clean Si(100)-p(2×2) (buckled dimers) + 13.5 F/nm², one impact of a neutral 25 eV Cl atom, normal impact, aimed 0.1 Å from the top Si atom, perpendicular distances of the path 1.30 Å to F 0.8 Å above the top and 1.50 Å to F 0.6 Å above the top, slab temperature 0 K, depth zero at the host's highest atom, positive into the slab, negative above by r²SCAN molecular dynamics (remark: one trajectory, not a mean) → kinetic energy of the impinging particle at a simulation time of 58 fs 0.76 eV, kinetic energy of the impinging particle at a simulation time of 99.3 fs 0.07 eV, kinetic energy of the impinging particle at a simulation time of 140.2 fs 0.17 eV, kinetic energy of the impinging particle at a simulation time of 182 fs 0.31 eV, kinetic energy of the impinging particle at a simulation time of 263.6 fs 0.16 eV, kinetic energy of the impinging particle at a simulation time of 303.8 fs 0.16 eV